First-principles data

With r2SCAN, we obtain for CsLiZrSe3 (Cmcm) a magnetic moment of 0.00 μB per atom.

With HSE06, we obtain for KCuS (P2₁/m) a magnetic moment of 0.00 μB per atom.

Calculations on Li5Ti3Ge2B5O20 (C2) with r2SCAN yield a magnetic moment of 0.00 μB per atom.

With BEEF-vdW, we obtain for LaAgH₃ (Pm-3m) a magnetic moment of 0.13 μB per atom.

Calculations on TeO₂ (P2₁/c) with r2SCAN+rVV10 yield a magnetic moment of 0.00 μB per atom.

With r2SCAN+rVV10, we obtain for K3Au2C6 (P-3m1) a magnetic moment of 0.00 μB per atom.

With r2SCAN, we obtain for AlB (P6₃/mmc) a magnetic moment of 0.00 μB per atom.

With r2SCAN, we obtain for Cu2SiS3 (Imm2) a magnetic moment of 0.00 μB per atom.

With PBEsol, we obtain for BiTaO₄ (C2/c) a magnetic moment of 0.00 μB per atom.

Calculations on Na₂Be(CO₃)₂ (C2) with r2SCAN yield a magnetic moment of 0.00 μB per atom.

Calculations on CsIBr₂ (Pbam) with r2SCAN+rVV10 yield a magnetic moment of 0.00 μB per atom.

Calculations on Li₂CeF₆ (P-31m) with r2SCAN+rVV10 yield a magnetic moment of 0.00 μB per atom.

With r2SCAN+rVV10, we obtain for BaPt₂P₂ (P4/mmm) a magnetic moment of 0.00 μB per atom.

With r2SCAN+rVV10, we obtain for K₃S₃Cl (Ama2) a magnetic moment of 0.00 μB per atom.

Calculations on KMg₂Zn₂P₃ (R-3m) with r2SCAN yield a magnetic moment of 0.00 μB per atom.

Calculations on LiSeH (Cc) with r2SCAN+rVV10 yield a magnetic moment of 0.00 μB per atom.